the transition state of the gas-phase oxidative addition Rh(MeCp) + SiH2Cl2 → Rh(SiH2Cl)(MeCp)Cl, singlet path, step 2 of 2 / ωB97X-D3(BJ) / Si-Cl distance (bond that the reaction breaks): 2.32 Å / Si-Cl Mayer bond order (bond that the reaction breaks): 0.64 / Rh-Si distance (bond that the reaction forms): 2.25 Å / Rh-Si Mayer bond order (bond that the reaction forms): 0.79 / Rh-Cl distance (bond that the reaction forms): 2.40 Å / Rh-Cl Mayer bond order (bond that the reaction forms): 0.50
gas-phase ligand-exchange reaction SiH3N(CH3)2 + SiH2Cl2 → SiH3Cl + SiH2ClN(CH3)2 / ωB97X-D3(BJ) / Si-Cl distance (new bond in the first product): 2.05 Å / Si-Cl Mayer bond order (new bond in the first product): 1.13 / Hirshfeld charge on the Si in the first product: 0.34 e / Si-N distance (new bond in the second product): 1.70 Å / Si-N Mayer bond order (new bond in the second product): 1.21 / Hirshfeld charge on the Si in the second product: 0.36 e